First-principles data

Crystal  Space group  Case  Theory  Remark  Result  measured
SrRhGa3 intermetallic  I4mm, no. 107  (100) face, 8.7-Å-thick slab  HSEsol  doubtful: it includes the strain energy of another functional's geometry  specific surface energy 1.0 J/m²  -
hexagonal Laves phase ReBe2  -  (10-10) face, 7.5-Å-thick slab  PET-OMat-S (machine-learned potential)  -  specific surface energy 3.6 J/m²  -
La8Sb2SeS5  Fmmm, no. 69  -  PET-MAD-S 1.6 (machine-learned potential)  -  transverse acoustic velocity v_T in polycrystalline form 2.464 km s⁻¹; Debye temperature derived from elastic moduli 268.5 K  -
FeCoPdNi intermetallic  P4mm, no. 99  -  HSE06  -  theoretical band gap E_g 0.0 eV  -
Ru4Ir4Co intermetallic  I4/mmm, no. 139  (110) face, 11.3-Å-thick slab  r²SCAN  -  WF 5.3 eV  -
zirconium titanium molybdenum nitride Zr2Ti4MoN7  C2/m, no. 12  (001) face, 13.5-Å-thick slab  r²SCAN  -  WF 2.2 eV  -
Gd3Ni3Al2Ga intermetallic  Amm2, no. 38  -  r²SCAN  -  theoretical band gap E_g 0.0 eV  -
spinel VMg2O4  -  substitutional Au on the Mg site, substitution level 1/8  PBEsol  -  unit-cell parameter a 8.436 Å; average distance from the impurity site to the 6 nearest atoms 2.367 Å; ΔV/V (per-atom volumes) 3.807 %  -
Sc2Zn2Sn intermetallic  P4/mbm, no. 127  neutral missing Sn atom, 30 atoms per supercell  mBEEF  -  density of states N(E) averaged over approximately E_F ± 0.4 eV 0.563 states/eV per atom  -
barium strontium calcium telluride Ba2SrCaTe4  P2/m, no. 10  -  TM  -  hole conductivity effective mass (directional harmonic mean) 0.389 m_e  -
InSb2S4F  -  two-dimensional structure  r²SCAN  -  valence band maximum below the vacuum level 6.2 eV  -
Si8CGe7  Pm  Sn substituting for Si (site 3 of 8), 1 in 16  MACE-MPA-0 (machine-learned potential)  -  substitution energy 0.6 eV  -
scandium oxide Sc2O  -  thin (101)-oriented layer, thickness ≈ 12 Å, Lu substituted for the outermost Sc  r²SCAN  -  density of states N(E) averaged over approximately E_F ± 0.2 eV 0.823 states/eV per atom  -
barium nickel tin germanide BaNiSnGe2  I4mm, no. 107  (100) face, 4.6-Å-thick slab  r²SCAN  -  density of states N(E) averaged over approximately E_F ± 0.2 eV 0.625 states/eV per atom  -
IrBaGeO6  P312, no. 149  (11-20) face, 10.2-Å-thick slab  HSE06  not the ground state  valence band maximum below the vacuum level 7.2 eV  -
CuCr2O4  Fd-3m  neutral H interstitial, 28-atom cell  MS-B86bl  -  density of states N(E) averaged over approximately E_F ± 0.4 eV 0.381 states/eV per atom; spin polarisation of the electronic states near the Fermi level 99.03 %; net spin magnetization integrated over the cell 21 μB; largest local magnetic moment (spin contribution) 2.787 μB  -
TiTa intermetallic  P4/nmm, no. 129  (100) face, 4.9-Å-thick slab  PBEsol  -  specific surface energy 2.2 J/m²  -
lithium calcium nitride LiCaN  P42/mmc, no. 131  neutral H interstitial, 24 atoms per supercell  r2SCAN+rVV10  -  theoretical width of the largest electronic gap close to E_F 1.314 eV; theoretical E_LUMO − E_HOMO 0.000 eV  -
MoSi7C8  P3m1, no. 156  substitutional Ge on the Si site (site 3 of 7), doped with 4.76% germanium  BEEF-vdW  doubtful: the cells may differ in a second way, such as a distortion that only some of them made, so their differences needn't come from the stated change  density of states N(E) averaged over approximately E_F ± 0.4 eV 0.125 states/eV per atom  -
lithium osmium chloride Li2OsCl6  R-3, no. 148  -  r2SCAN+rVV10  -  enthalpy of formation -1.3 eV per atom  -
Sc6P3As2Sb  C2/m, no. 12  neutral missing P atom (site 2 of 2), 36 atoms per supercell  r2SCAN+SOC  -  density of states N(E) averaged over approximately E_F ± 0.4 eV 0.220 states/eV per atom  -
MnLiNaBr2Cl2  Pm, no. 6  -  r²SCAN  -  volumetric mass density 3.123 g/cm^3; ⟨d_NN⟩ 2.626 Å; unit-cell parameter a 7.889 Å; b 3.840 Å; unit cell dimension c 11.11 Å; β (conventional cell) 94.27 °  -
WSb2S  C2/m, no. 12  (110) face, 6.3-Å-thick slab  r²SCAN  -  density of states N(E) averaged over approximately E_F ± 0.2 eV 0.344 states/eV per atom  -
Ga2Al3Sb5  I-4m2  (100) surface, 4.3 Å film  r²SCAN  -  theoretical minimum direct band gap 1.535 eV  -
calcium oxide CaO  -  substitutional Si on the O site, substitution level 1/16  LDA  doubtful: it includes the strain energy of another functional's geometry  substitution energy 11.5 eV  -
niobium iron boride NbFeB4  P6/mmm, no. 191  substitutional Cr on the Fe site, substitution level 1/4  MACE-MPA-0 (machine-learned potential)  doubtful: it relaxed to a cell whose proportions differ from the given one's by over 8%  substitution energy -0.7 eV  -
CuBS2  I-42d  Te substituting for Cu, 1 in 8  r2SCAN+rVV10  doubtful  net spin magnetization integrated over the cell 1 μB; largest local magnetic moment (spin contribution) 0.283 μB  -
Mo2Nb2S5Se3  P1, no. 1  -  HSE06+D3(BJ)  doubtful: the cell's symmetry or starting geometry may have kept it from a lower structure  density of states N(E) averaged over approximately E_F ± 0.4 eV 0.374 states/eV per atom  -
barium magnesium arsenide Ba2MgAs2  Ibam, no. 72  -  HISS  -  theoretical width of the largest electronic gap close to E_F 1.476 eV; theoretical E_LUMO − E_HOMO 1.476 eV  -
PtCuZn3 intermetallic  C2/c, no. 15  (001) face, 8.7-Å-thick slab  PBEsol  -  theoretical band gap E_g 0.0 eV  -
As2Se3  C2/m, no. 12  substitutional Pd on the As site (6-fold site), substitution level 1/12  HSE06  -  theoretical width of the largest electronic gap close to E_F 0.625 eV; theoretical E_LUMO − E_HOMO 0.625 eV; net spin magnetization integrated over the cell 1 μB; largest local magnetic moment (spin contribution) 0.385 μB  undoped As2Se3 (amorphous): optical gap 1.76 eV (298 K, Tauc gap)
TiMnIrZn intermetallic  F-43m, no. 216  (110) face, 4.2-Å-thick slab  LDA  doubtful  density of states N(E) averaged over approximately E_F ± 0.2 eV 0.988 states/eV per atom; spin polarisation of the electronic states near the Fermi level -44.45 %; largest local magnetic moment (spin contribution) 3.236 μB  -